Calculated properties

[HSE06@PBE] InGaSTe(100) slab (space group Pmn2₁, #31), 4.1-Å-thick slab: computed lowest direct bandgap = 1.365 eV
[LDA] GePtS2Se2 (space group P2/m), sheet, 2 layers: computed lowest direct bandgap = 1.057 eV